First-principles data

Formula; Symmetry; System; Theory; Energy change on hydrogen adsorption using the HSE06 hybrid functional with Grimme's D4 dispersion [eV]
Zr3S; Cmcm; (010) surface; the study of adsorption in HSE06+D4 (starting from r²SCAN's structures); -1.43